DFT results

## Cd5Te4S (space group Imm2), (010) surface
r²SCAN+rVV10 results
surface energy σ: 0.37 J/m2

## (010)-oriented orthorhombic TlAgTe surface (space group Pnma)
r²SCAN+rVV10 results
surface energy σ: 0.44 J/m2